LaAl (space group Cmcm) by r²SCAN => formation energy -0.47 eV/atom
lithium strontium hexafluoroaluminate (LiSrAlF6) (space group P-31c, No. 163) by GGA-PBEsol => formation energy -3.59 eV/atom